[rev-vdW-DF2] Al(acac)Cl2 adsorbed on Al/Cu-terminated η2-CuAl(001) (axes b < c < a), acac: acetylacetonate: shortest Al-Cu distance (adsorbate Al, surface Cu) = 2.70 angstrom, shortest aluminum-aluminum bond from adsorbate to surface = 2.80 angstrom, shortest O-Al distance (adsorbate O, surface Al) = 1.82 angstrom, shortest C-Al distance (adsorbate C, surface Al) = 2.14 angstrom, shortest Cl-Al distance (adsorbate Cl, surface Al) = 2.25 angstrom, length of the longest C-C bond within the adsorbed species = 1.52 angstrom